DFT results

## MnPtSb (F-43m)
DFT-PBE results
density of states within about 0.2 eV of the Fermi level: 0.306 states/eV per atom
mean Fermi velocity: 7.041 10⁵ m/s
spin polarisation near the Fermi level: 65.21 %
largest spin moment on one atom: 3.873 μB
Drude plasma energy (mean over directions): 4.655 eV
resistivity times mean free path, ρλ (mean over directions): 17.57 10⁻¹⁶ Ω m²
observed: ordered moment = 4.02 μB (half-Heusler, for Mn, spin moment only, XMCD sum rules)

## NaSbTe2 (R-3m), +3.6% uniaxial strain along [0001], other dimensions held
PBE+D3(BJ) results
mean electron effective mass: 0.13 electron masses

## ordered TiS1.5Se0.5 (Cm)
PBE+D3(BJ) results
mean distance from the Ti site to its 6 nearest neighbours: 2.461 Å

## ordered Al0.5In0.5N (R-3m)
PET-MAD-S 1.6 (machine-learned potential) results
volume: 10.4 Å³ per atom

## FePI (Pmn21), on the lattice of FeAsI
GW (G0W0@PBEsol) results
theoretical band gap: 0.37 eV

## As3O14PSi2 (P1)
revPBE+D3(BJ) results
hole mass (harmonic mean over directions): 2.464 m_e

## Zn3InGaO6 (R3m), +2.4% biaxial strain in the (0001) plane
DFT-PBEsol results
lattice constant a: 3.373 Å
lattice constant c: 40.57 Å
density: 5.942 g/cm³
mean distance to the nearest neighbour: 1.978 Å
shortest distance from In to its first shell of neighbours: 2.207 Å
longest distance from In to its first shell of neighbours: 2.215 Å

## clinopyroxene magnesium metagermanate (C2/c), ε = +3.6% along [001], all other strain components zero
DFT-PBEsol results
mean distance to the nearest neighbour: 1.817 Å
longest distance from Ge to its first shell of neighbours: 1.836 Å